{"compound": "Sc3PS2", "space_group": "C2/c", "method": "GGA-PBEsol", "formation energy [eV per atom]": -1.89}
{"compound": "ZrNbSn2Te8", "space_group": "Pm", "method": "MS0", "remark": "doubtful: it includes the strain energy of another functional's geometry", "formation energy [eV per atom]": -0.35}